Simulation summary

r²SCAN+rVV10 predicts that SiH(NMe2)3 adsorbed on bare wurtzite ZnO(10-10) (undissociated, 0.75 molecules/nm²) (remark: partly dissociated, with a bond stretched by over 18%; at best metastable, as a reacted form is lower in r2SCAN+rVV10) has a shortest bond from adsorbate N to surface Zn of 1.96 Å, a shortest bond from adsorbate Si to surface O of 1.70 Å, a largest change in d(Si–N) from the free to the adsorbed molecule of 0.367 Å and a largest change in d(C–N) from the free to the adsorbed molecule of 0.032 Å.